At the r2SCANh level, Pb4La4Ti7O24 (P-3) shows a volume of 12 Å³/atom.
According to r2SCAN+U, CuPdPt₂O₇ (P1̄, #2) has a volume of 11 Å³/atom.